1. NiGe, (10-10) film, about 10 Å thick: LDA density of states within about 0.2 eV of the Fermi level 0.687 states/eV per atom
2. SrCa₂In₂Ge (Cmcm, no. 63), (010) facet, t_film = 11.7 Å: PBEsol density of states within about 0.2 eV of the Fermi level 0.450 states/eV per atom